cesium lead tin iodide Cs2PbSnI6 (space group P4/m), (001)-plane biaxial strain: -3.6%, cell clamped out of plane | PET-OMat-S (machine-learned potential) | strain energy Es: 14.72 meV/atom | average in-plane stress (tensile positive): -1.458 GPa